Calculated properties

gallium(III) nitride (GaN) (space group P6<sub>3</sub>mc), ordered Sc-for-Ga substitution (1 per 4 Ga sites), wurtzite-type, uncharged Ga<sub>3</sub>ScN<sub>4</sub> cell in space group P3m1 with full (0001) monolayers of Sc
functional: r2SCAN
remark: a metastable form, as the cell has a lower one with no load; good to about 1 Å³
(V<sub>alloy</sub> − V<sub>host</sub>) per Sc atom: 5.9 Å³